tetragonal GaTlO2 (I-42d) by r²SCAN+rVV10 → volumetric mass density 8.06 g cm⁻³, energy of cohesion 4.31 eV atom⁻¹
orthorhombic CuTlCs2GeTe4 (P212121) by r2SCAN meta-GGA → volumetric mass density 5.45 g cm⁻³, energy above the convex hull of competing phases 32 meV per atom, energy of cohesion 2.86 eV atom⁻¹
triclinic AuCuAgY3Te6 (P1) by HSE06 hybrid DFT → V/N 31.1 Å³/atom
cubic Ga2AuLi (Fm-3m), (210) facet by r2SCAN meta-GGA (remark: perhaps lowered by a distortion) → E_surf 0.46 J m⁻²